{"formula": "(110) Na2CdPb surface", "sg": "#216", "case": "8.0 Å film", "xc": "DFT (PBEsol)", "DOS near EF (about ±0.2 eV) [states/eV per atom]": 0.474}
{"formula": "(11-20) ZrNbCN surface", "sg": "#156", "case": "4.7 Å film", "xc": "DFT (PBE)", "DOS near EF (about ±0.2 eV) [states/eV per atom]": 0.746}
{"formula": "(001) elemental cadmium surface", "sg": "#139", "case": "4.3 Å film", "xc": "DFT-LDA", "remark": "doubtful", "DOS near EF (about ±0.2 eV) [states/eV per atom]": 0.558}
{"formula": "(010) CoNiGeSi surface", "sg": "#11", "case": "9.7 Å film", "xc": "DFT (PBE)", "DOS near EF (about ±0.2 eV) [states/eV per atom]": 0.471}
{"formula": "PtNiS2", "sg": "R3m", "case": "sheet, 2 layers", "xc": "LDA (VWN)", "DOS near EF (about ±0.2 eV) [states/eV per atom]": 0.589}
{"formula": "WReS4", "sg": "#8", "case": "freestanding sheet, 1 layer", "xc": "optB88-vdW", "DOS near EF (about ±0.2 eV) [states/eV per atom]": 0.542}
{"formula": "RuPt", "sg": "P-6m2", "xc": "r2SCAN meta-GGA", "DOS near EF (about ±0.2 eV) [states/eV per atom]": 1.340, "Fermi velocity averaged over the Fermi surface [10⁵ m/s]": 3.650}
{"formula": "(11-20) CoAgCu2Al6 surface", "sg": "#156", "case": "4.1 Å film", "xc": "DFT (PBEsol)", "remark": "doubtful", "DOS near EF (about ±0.2 eV) [states/eV per atom]": 0.552}
{"formula": "(010) TiMoPt2Ni2 surface", "sg": "#8", "case": "8.2 Å film", "xc": "r2SCAN meta-GGA", "DOS near EF (about ±0.2 eV) [states/eV per atom]": 0.775}
{"formula": "Hf2TiC3", "sg": "#164", "xc": "DFT (PBEsol)", "DOS near EF (about ±0.2 eV) [states/eV per atom]": 0.147, "isotropic shear modulus μ (Hill approximation) [GPa]": 185.0, "modulus of elasticity (Hill average) [GPa]": 447.0, "elastic constant C11 [GPa]": 496.2, "elastic constant C12 [GPa]": 128.7, "elastic constant C13 [GPa]": 143.1}
{"formula": "RuTi", "case": "thin (110)-oriented layer, about 9 Å thick, with Ni for the outermost Ru", "xc": "DFT-LDA", "DOS near EF (about ±0.2 eV) [states/eV per atom]": 0.711}
{"formula": "(010) WNbO4 surface", "sg": "#65", "case": "7.0 Å film", "xc": "DFT (PBEsol)", "DOS near EF (about ±0.2 eV) [states/eV per atom]": 0.480}
{"formula": "(0001) α-titanium surface", "case": "9.2 Å film", "xc": "DFT (PBE)", "DOS near EF (about ±0.2 eV) [states/eV per atom]": 1.766}
{"formula": "Ta3Ge4Si2", "sg": "C2", "xc": "DFT-LDA", "DOS near EF (about ±0.2 eV) [states/eV per atom]": 0.386}
{"formula": "(001) D0a TaNi3 surface", "case": "13.5 Å film", "xc": "DFT (PBEsol)", "DOS near EF (about ±0.2 eV) [states/eV per atom]": 0.600}
{"formula": "(0001) C40 niobium disilicide surface", "case": "6.6 Å film", "xc": "RPBE", "DOS near EF (about ±0.2 eV) [states/eV per atom]": 0.950}